Simulation summary

Compound; Case; Theory; Remark; E_TS − E_IS, with the reactants adsorbed separately as the initial state [eV]
cyclo[C(CC)CHCHCHCHCH]* + O* → cyclo[C(CC)CCHCHCHCH]* + OH* on Mo(111); -; rev-vdW-DF2; this method missed its lab check; 1.20
conversion of RuCl4* + SiI3* to RuCl3* + SiClI3* on the Ru/Si-terminated (110) slab of RuSi in its CsCl-type phase; -; optB88-vdW//rev-vdW-DF2; "the same calculation in rev-vdW-DF2 missed its lab check; the path may rise further; only an estimate, as no saddle converged; further bonds break past the saddle"; 1.19
the reaction cyclo[CCH2CH2CH(O)CHCH2CH2CH]* + O* → cyclo[CCH(O)CH2CH2CCHCH2CH2]* + OH* on Ru(0001); -; rev-vdW-DF2; this method missed its lab check; 1.37
formation of Ni(TMEDA)Cl* and AlClI2* from Ni(TMEDA)Cl2* and AlI2* over Al/Ni-terminated NiAl(110); tmeda: tetramethylethylenediamine; RPBE//rev-vdW-DF2; further bonds break past the saddle; 0.21
surface step Ir(CH2CHCH2)* + O* → Ir* + CH2CH(CH2)O* on the Ir(211) surface; -; RPBE//rev-vdW-DF2; "the saddle is only one stage's, and another may be higher; DFT didn't follow the whole path"; 2.68
the reaction Ti(N(CH3)2)2Cl2* + Al(CH3)2* → Ti(N(CH3)2)2Cl* + Al(CH3)2Cl* on Al-terminated Al3Ti(110); -; RPBE//rev-vdW-DF2; further bonds break past the saddle; 0.70
the reaction Rh(Me-amd)* + O* → Rh* + CH3NC(CH3)(O)NCH3* on Rh(111); Me-amd: N,N'-dimethylacetamidinate; rev-vdW-DF2; "this method missed its lab check; the saddle is only one stage's, and another may be higher; the barrier may be too low, as DFT didn't follow the whole path; DFT didn't follow the whole path; the top lies below the separated reactants or products"; 0.76
reaction Ti(N(CH3)2)2Cl* + AlH(CH3)2Cl* → TiH(N(CH3)2)2Cl* + Al(CH3)2Cl* on Al-terminated γ-TiAl(110); -; r2SCAN+rVV10//rev-vdW-DF2; "the same calculation in rev-vdW-DF2 missed its lab check; a bond is so stretched that an adsorbate may be little more than its pieces; the barrier may be far too high, as the path may not begin at the reactant's lowest pose; the slab's lower magnetic state isn't used"; 1.07
the reaction Si3H8* + Cl* → SiH3SiH2SiH2* + HCl* on Ni/Si-terminated NiSi(010) (axes b < a < c); -; r2SCAN+rVV10//rev-vdW-DF2; "the same calculation in rev-vdW-DF2 missed its lab check; an adsorbate has partly split"; 1.30
the reaction TiCl* + H* → Ti* + HCl* on Si-terminated C54-TiSi2(111); -; rev-vdW-DF2; this method missed its lab check; 2.23
the reaction hfac* + NH3* → Hhfac* + NH2* on Cu(111); Hhfac: hexafluoroacetylacetone (enol), hfac: hexafluoroacetylacetonate; optB88-vdW//rev-vdW-DF2; "the same calculation in rev-vdW-DF2 missed its lab check; a lower minimum lies just before the saddle"; 0.83
the reaction H2O* + I* → HI* + OH* on Al-terminated Al3Ta(110); -; r2SCAN+rVV10//rev-vdW-DF2; "the same calculation in rev-vdW-DF2 missed its lab check; a lower minimum lies just before the saddle"; 0.65
reaction Al(CH3)2* + CuI* → Al(CH3)2I* + Cu* on the Al-terminated θ-CuAl2(001) surface; -; optB88-vdW//rev-vdW-DF2; the same calculation in rev-vdW-DF2 missed its lab check; 0.61
step in which adsorbed IrF5 and adsorbed AlH3F react to give adsorbed IrHF5 and adsorbed AlH2F on Al/Ir-terminated IrAl(110); -; RPBE//rev-vdW-DF2; only an estimate, as no saddle converged; 1.14
the reaction Hf(NH2)Cl3* + H* → Hf(NH2)Cl2* + HCl* on Hf/N-terminated HfN(100); -; optB88-vdW//rev-vdW-DF2; "the same calculation in rev-vdW-DF2 missed its lab check; the program warned about an electronic state; freeing the products takes more than this barrier; a much lower path may exist; probably too high; only an estimate, as no saddle converged; a reactant or product has no intact minimum"; 3.18
the reaction MoOCl4* + Si* → MoOCl3* + SiCl* on Si-terminated tetragonal MoSi2(112) precovered with 16.9 Si per nm²; 1.24 nm² cell; r2SCAN+rVV10//rev-vdW-DF2; "the same calculation in rev-vdW-DF2 missed its lab check on clean surfaces' barriers; the surface itself rearranges; the layer rearranges into a lower form than its reference; the layer has a lower arrangement that the search missed; the barrier may be too high, as the path starts above the reactants' lowest state; the barrier may be too low, as DFT didn't follow the whole path; DFT didn't follow the whole path"; 1.22
NiCl2* + H* → NiCl* + HCl* over the Ni-terminated δ-Ni2Si (100) surface (cell axes b < a < c); -; RPBE//rev-vdW-DF2; the saddle has no imaginary mode on a rigid slab; 1.02